Calculated properties

amorphous In-Ga-Zn oxide (In:Ga:Zn = 2:1:2), O atom (of a hydroxyl; neighbours Ga at 1.86 Å (which has 4 O), Zn at 2.00 Å (4 O); H at 0.975 Å; 0.97 Å from the defect) at interstitial H (charge +1; as a hydroxyl; nearest metals Ga at 2.4 Å, Zn at 2.4 Å, Ga at 2.9 Å, Zn at 3.0 Å and In at 3.3 Å); HSE06 ΔSCF on r2SCAN geometries (remark: a learned potential made the glass; without the cell's charged background, about 0.2 eV higher per unit of positive charge); O 1s core-level binding energy shift relative to the O average in the defect-free film: 2.21 eV
dimethylamine adsorbed on clean IrO2(110), adsorbed as the whole molecule, 0.83 per square nanometre; r2SCAN+rVV10 (remark: this method missed its lab check; the thin slab distorts); adsorbate binding energy Eb (more negative = stronger binding): -3.15 eV